Calculated properties

[r2SCAN on HSE06 geometries] 4H-SiC (space group P6_3mc, hexagonal), silicon-site chromium (Cr_Si), 4H polytype, charge +1, spin 1/2, on the hexagonal site of Si, about C1 symmetry, nucleus: C with 1 Cr at 1.89 Å and 3 Si at 1.91 Å, 1.89 Å from the atom with the most spin (remark: in a test radical the isotropic part was over 25% off the all-electron value): isotropic HFCC for ¹³C = -23.4 MHz, anisotropic ¹³C HFC A_aniso (A∥ = A_iso + 2A_aniso) = 3.15 MHz